Simulation summary

crystal  space group  system  theory  remark  result
Ni2Pd5  C2/m, #12  -  EAM (force field)  -  frequency of the lowest Γ-point optical mode (negative values denote imaginary frequencies) 97.34 1/cm
Mn2C  Pnnm, #58  +1.6% uniaxial strain along [010]  PBEsol+DMFT  -  maximum long-time d-shell magnetic moment in the paramagnetic phase 1.067 Bohr magnetons; max. instantaneous d moment 2.222 Bohr magnetons; ratio of the quasiparticle effective mass to the band mass 2.366
Ag2CuAl3  P3m1, #156  -  EAM (force field)  doubtful: it relaxed to a cell whose proportions differ from the given one's by over 8%  mean atomic volume 16 Å^3/atom
Cd4Pd2GaAl  P-6m2, #187  +2.4% biaxial strain in the (0001) plane  r2SCAN  doubtful  strain energy E_s 12.06 meV per atom